Simulation summary

crystal & space group & method & mean Bader charge (In) [e] & mean Bader charge (Bi) [e] \\
\hline
In$_{2}$Bi & P6$_{3}$/mmc, no. 194 & r2SCAN+rVV10 & 0.19 & -0.38 \\